Computed values

* Bi2Te3O10 [C2/c]: MACE-MPA-0 (machine-learned potential) (remark: doubtful: it relaxed to a cell whose proportions differ from the given one's by over 8%) formation energy from the elements -1.25 eV per atom